First-principles data

When an In atom (bonded to 5 O; 3.61 Å from the defect) at interstitial H (charge -1; as H on metal; nearest metals In at 1.8 Å, Ga at 2.8 Å, In at 3.1 Å, In at 3.1 Å and Zn at 3.2 Å) in amorphous InGaZnO$_{4}$ with a low mass density of 4.75 g cm⁻³ is calculated with r2SCAN (remark: such values missed their lab check, which had only other elements; a learned potential made the glass; usually not the lowest form at this charge), the C_Q(¹¹⁵In) is 249 MHz and the asymmetry parameter of the nuclear quadrupole interaction is 0.62.